Crystal & Symmetry & Case & Method & Remark & Result \\
\hline
the reaction CH3CH2C(C)O* → CH3CHC(C)O* + H* on Ru(10-15) & - & - & r2SCAN+rVV10//rev-vdW-DF2 & the same calculation in rev-vdW-DF2 missed its lab check & activation barrier from the adsorbed reactant 0.41 eV \\
GaAs & F$\bar{4}$3m, No. 216 & manganese on a gallium site at a coherent twin boundary (CTB) on (111), rotation twin, q = -1 & r2SCAN & - & magnetic moment of Mn (on the site nearest the fault plane) 4.36 μB; magnetic moment of Mn (far from the fault) 4.35 μB \\
gaseous TiMeF2 & - & name: difluoro(methyl)titanium & CCSD(T)//ωB97X-D3(BJ) & not checked against measurements & vertical ionization energy 8.80 eV; adiabatic ionization energy 8.36 eV \\
InGaZnO$_{4}$ in the amorphous phase & - & Ga atom (with a share of the trapped electrons; neighbours O at 1.90, 1.92 and 1.94 Å; nearest metal Zn at 2.59 Å; 3.98 Å from the defect) at an O vacancy holding one H (charge -1; as H on metal; the missing O was bonded to 1 In, 2 Ga and 1 Zn; nearest metals Ga at 1.8 Å, Ga at 2.1 Å, In at 2.3 Å, Zn at 2.4 Å and In at 3.7 Å) & r2SCAN & not checked against measurements; a learned potential made the glass; metals trap two of the electrons, and in HSE06 such forms are almost never as stable as charge +1; without the cell's charged background, about 0.2 eV higher per unit of positive charge; with the core hole its sign may differ & initial-state Ga 1s binding-energy shift (relative to its element's mean in the defect-free film) 0.05 eV; initial-state Ga 1s binding-energy shift (relative to the same atom without the defect) 0.03 eV \\
joint attack of HF and H$_{3}$O⁺ on Si(OH)$_{3}$-OTi(OH)$_{3}$ (a cluster representing titanium silicate) that breaks the Si–O bond in water & - & reactants plus 3 explicit H2O, preformed etchant complex conc. 1 M, associative mechanism & LC-ωPBE-D3(BJ)/SMD//B3LYP-D4 & this method missed its lab check; includes the metal's uptake of water; the metal may hold too few waters; forms with a further bridge, which can be much lower, were left out & Gibbs energy of the reactant complex relative to the separated reactants (25 °C) 9.7 kJ/mol; Gibbs energy of the first transition state relative to the separated reactants (Si-F forms, 25 °C) 46.4 kJ/mol; Gibbs energy of the first intermediate relative to the separated reactants (adduct, 25 °C) 16.6 kJ/mol; Gibbs energy of the second transition state relative to the separated reactants (H transfer, 25 °C) 19.3 kJ/mol; Gibbs energy of the second intermediate relative to the separated reactants (adduct, 25 °C) 11.8 kJ/mol; Gibbs energy of the third transition state relative to the separated reactants (H transfer, 25 °C) 37.9 kJ/mol \\
amorphous SiO$_{2}$ with 4.1 OH per 100 Å² of surface & - & MoCl5 adsorbed on a full inhibitor layer of methanesulfonic acid (bound by MeSO3H + OH* → CH3SO3* + H2O; 3.4 per nm²), less one molecule per cell,, A = 1.45 nm² per cell & HSE06-D3(BJ)//r2SCAN+rVV10 & not checked against measurements; one patch of a glass that a learned potential made; the slab has a lower form & molecular adsorption energy (negative if bound) -1.01 eV \\
borophosphosilicate glass with three B and two P to 14 Si (modelled as Si28B6P4O75) & - & one CO molecule, at one cell's lowest site, centred 2.86 Å from the nearest atom of the undisturbed glass, closest contact C to O 2.87 Å & r2SCAN on r2SCAN+rVV10 geometries & not checked against measurements; the glass is a bond-switching model & solution energy (from the free gas, negative if bound) -0.01 eV \\
gas-phase reaction LaEtCl2 → LaCl2 + Et & - & - & ωB97M(2)//PBE0-D3(BJ) & not checked against measurements & bond dissociation enthalpy at 298 K 269.4 kJ/mol \\
polar Pca2₁ ZrO$_{2}$ containing Ga on 12.5% of cation sites together with compensating O-site vacancies on 3.12% of O sites & - & zero stress, one Zr$_{28}$Ga$_{4}$O$_{62}$ SQS supercell, best unconstrained minimum-energy path found for switching 32 f.u. & r2SCAN+rVV10 & the polar phase is strongly distorted; the saddle is unconfirmed & volume per cation site (at the transition state) 33.24 Å³; calculated band gap (at the transition state) 4.07 eV \\
Cu & Fm$\bar{3}$m, No. 225 & Si_Cu-C_i pair, 108-site cell, 1.84 Å separation, no common host neighbours, C with 5 Cu neighbours & PBEsol on rescaled r2SCAN geometries & not checked against measurements & binding energy (positive if they attract) 0.066 eV \\
fluorine interstitial (F_i) in amorphous In-Ga oxide with In:Ga = 1:1 & - & site occupied as fluoride at defect charge -1, F shared by two In cations 2.26 and 2.30 Å away, electron chemical potential at the CBM, ½F$_{2}$ reference state & HSE06 & a learned potential made the glass; not checked against measurements; one site in one model & formation energy (charge -1) -2.85 eV \\
Cu$_{2}$O(100) model of the Cu native oxide, with 5.6 bridging OH sites per nm² & - & reaction AlMe2(OiPr) → AlMe(OiPr)* + Me* (AlMe2(OiPr) = isopropoxodimethylaluminium), A = 1.43 nm², P = 10 Pa & transition-state theory on r2SCAN+rVV10 & this method missed its lab check on sticking probabilities; includes a rearrangement of the surface; with estimated vibrations & log10 of the prefactor of the reaction from the adsorbed state in s⁻¹ (250 °C) 13.5; log10 of the rate constant of the reaction from the adsorbed state in s⁻¹ (250 °C) 3.5 \\
0.25 ML O(fcc)/Ir(111)-(2×2) & - & O atom (in C5MoO5; bonded to C; O-C 1.13 Å) of reacted Mo(CO)6 (split into C5MoO5 (on Ir and O) and CO (on Ir)), coverage = 0.98/nm2 & PBEsol ΔSCF on r2SCAN+rVV10 geometries & not checked against measurements; other products may be lower; a charge-transfer final state, so the main line may lie higher & core-level O 1s binding-energy shift (relative to O bonded to C in gaseous hexacarbonylmolybdenum, after adding the adsorbate-free surface's work function) -1.36 eV \\
AlN & P6$_{3}$mc, No. 186 & substitutional Ga on the Al site at a mixed-type threading dislocation with b = a + c, b = 1/3⟨11-23⟩, line direction [0001], slip plane (1$\bar{1}$00), lowest-energy core found, one defect every 10.0 Å along the line & r2SCAN & not checked against measurements & transition level above the bulk valence band (0/-2, at the core) 2.85 eV \\
zinc-blende AlP & F-43m & interstitial F & DD-RSH-CAM & - & distance from the F atom to its nearest neighbour, P (charge +1) 1.73 Å; distance from the F atom to its nearest neighbour, Al (charge -1) 2.07 Å \\
production of CF$_{3}$⁻ plus SiH$_{3}$ by dissociative attachment of a free electron to vapor-phase SiH$_{3}$(CF$_{3}$) & - & - & B2GP-PLYP-D3(BJ)//ωB97X-D3(BJ) & not checked against measurements & thermochemical threshold energy at 0 K 1.90 eV \\